Simulation summary

| formula | space group | case | method | remark | surface energy [J/m2] |
|---|---|---|---|---|---|
| Al4SiC4 | Pnma | (100)-oriented surface | r²SCAN | may be polar | 2.06 |
| Pt7Mn | Fm-3m | (211)-oriented surface | r²SCAN | - | 1.99 |
| Ca3LaCr2Ti2O12 | P1 | (-111) surface | r²SCAN | - | 1.29 |
| Cd3Te2Se | P3m1 | (10-10) surface | r2SCAN+rVV10 | - | 0.51 |
| Sc3Cu2Ga | P-3m1 | (01-12) surface | r²SCAN | - | 1.49 |
| Ta4NiGa | P4/nbm | (001) surface, no spin | r²SCAN | - | 2.58 |
| wolframite-type gallium tantalate | - | (111)-oriented surface | r²SCAN | - | 1.04 |
| Sr2CN2F2 | P-3m1 | (0001)-oriented surface | r²SCAN | - | 0.44 |
| C18H10O3NSF5 | P21 | (010) surface | r2SCAN+rVV10 | - | 0.13 |
| Fe7Mn | I4/mmm | (105)-oriented surface | r²SCAN | - | 2.39 |
| dmitryivanovite (monocalcium aluminate) | - | (10-1)-oriented surface | r²SCAN | perhaps lowered by a distortion | 1.31 |
| SrCa2C3O9 | P31c | (0001)-oriented surface | r²SCAN | - | 0.69 |